Computed values

low-density a-InGaZnO4 (ρ = 4.75 g/cm³), O atom (bonded to 1 In and 2 Ga at 1.81 to 2.14 Å), sample 3, generated by quenching, no defect introduced; LAK on r²SCAN geometries (remark: such values missed their lab check; a learned potential made the glass); ¹⁷O C_Q: 4.85 MHz